compound	symmetry	system	theory	remark	result
Ba$_2$IrAuN	P4/mmm	-	SevenNet-0 (machine-learned potential)	without LO-TO splitting	highest-frequency Γ mode without LO–TO splitting 781 cm-1
Sr2MnO2F2	I4/mmm	-	HSE06	not the ground state; doubtful: the run may have ended in a false, metastable or unconverged electronic or spin state	calculated E$_{gap}$ 1.39 eV
NbCuNi$_6$	Cmmm	at p = 8 GPa	BEEF-vdW	-	atomic volume 11.5 A^3/atom
NiIn$_2$	I4/mcm	keeping the IrIn$_2$ lattice	HSE06	-	calculated E$_{gap}$ 0.00 eV
Mg$_2$CdZnTe$_4$	P$\bar{4}$2m	-	r2SCAN+D3(BJ)-ATM	-	m$_e$* 0.16 m_e
ZnO	R3m	+1.5% strain applied along the [0001] axis	PBEsol	-	strain energy 1.022 meV/atom; uniaxial stress σ (positive in tension) 2.349 GPa
Si4GeSn3	Cmm2	-	TPSS	-	N(E) within ~0.2 eV of E$_F$ 0.029 states/eV per atom
Nb$_4$C$_3$N	P4/mmm	-	PBEsol	-	N(E) within ~0.2 eV of E$_F$ 0.388 states/eV per atom; polycrystalline shear modulus in the Voigt-Reuss-Hill approximation 198.0 GPa; Young's modulus (Voigt–Reuss–Hill average) 493.3 GPa; c$_{11}$ 565.6 GPa; c$_{12}$ 280.7 GPa; c$_{13}$ 133.0 GPa
Hf$_2$GaO	P6$_3$/mmc	-	r2SCAN	-	N(E) within ~0.2 eV of E$_F$ 0.546 states/eV per atom
BeCd2O3	Imm2	-2.4% biaxial strain in the (001) plane, other dimensions held	HSE06	-	softest optical mode frequency at q = 0 (negative if unstable) 62.61 cm-1
BaPt$_2$As	I$\bar{4}$2d	at p = 0.5 GPa	r2SCAN	-	ΔV/V$_0$ -0.652 %
YPt$_2$In	Fm$\bar{3}$m	keeping the ScPt$_2$In lattice	PBEsol	-	N(E) within ~0.2 eV of E$_F$ 0.414 states/eV per atom; mean magnitude of the group velocity on the Fermi surface 8.269 10⁵ m/s
FeOsRhGe	F-43m	-	PBEsol+SOC	-	calculated E$_{gap}$ 0.00 eV
MgZnIn	P-62m	-	WC	-	N(E) within ~0.2 eV of E$_F$ 0.321 states/eV per atom
Hf$_2$GeN	P6$_3$/mmc	(0001) plane strained biaxially by +2.4%, remaining dimensions unchanged	r2SCAN	without LO-TO splitting	highest-frequency Γ mode without LO–TO splitting 479 cm-1
BaHgO$_2$	P6$_3$/mmc	-	r2SCAN	-	calculated lowest direct band-gap energy E$_{dir}$ 2.833 eV